First-principles data

Task: estimate the r2SCAN+rVV10//rev-vdW-DF2 result for the reaction Ir(EtCp)(cod)* → Ir(cod)* + (EtCp)* on Ir(211) precovered with 1.1 (EtCp) per nm² (1.82 nm² cell, cod: 1,5-cyclooctadiene) (remark: the same calculation in rev-vdW-DF2 missed its lab check on clean surfaces' barriers; the barrier may be far too high, as the path may not begin at the reactant's lowest pose; the layer rearranges into a higher form than its reference, and a lower one may exist; the search may have missed a lower arrangement of the layer; the path may rise further; any barrier to entering the layer is left out; only an estimate, as no saddle converged).
Answer: energy of the activated complex relative to the reactant in the gas phase -0.89 eV